compound, space group, theory, remark, energy relative to the composition-weighted average of Ni2GeSi and Ir2GeSi in their Pmm2 forms [meV atom⁻¹]
IrNi3Ge2Si2, I4mm, GGA-PBE, doubtful: the cell and its end members may not have kept one structure, -31.60